Calculated properties

Compound; Symmetry; Method; Remark; Result; lab value
CrFe2Rh; I4/mmm, No. 139; DFT (PBEsol); doubtful; wavenumber of the lowest-lying optical phonon at the Brillouin zone centre (negative if imaginary) 176.3 cm^-1; -
BaAlIn3; I4mm, No. 107; HSE06 hybrid DFT; -; volume 28 Å³/atom; -
RuSi (ruthenium monosilicide); Immm, No. 71; HSE06 hybrid DFT; -; E_form -0.7 eV/atom; RuSi (phase not stated): formation enthalpy -15.9 kcal/mol (298 K)
PdFe8; I4/mmm, No. 139; HISS; doubtful: the cell isn't fully relaxed; calculated bandgap 0.0 eV; -